CdZnSeTe [P3m1], uniaxial strain ∥ [11-20]: +1.6% by r2SCAN+D3(BJ) → theoretical lowest direct bandgap 1.213 eV
Co₂SSe [P4mm] by r2SCAN meta-GGA (remark: doubtful: it includes the strain energy of another functional's geometry) → formation energy -0.3 eV atom⁻¹
tetragonal perovskite PbTiO₃, -1.2% (110) biaxial strain by HSE06 hybrid DFT → theoretical lowest direct bandgap 3.894 eV
Sn₂PbSiO₈ [P2] by r2SCAN meta-GGA (remark: doubtful) → orientationally averaged effective hole mass (harmonic average) 2.417 mₑ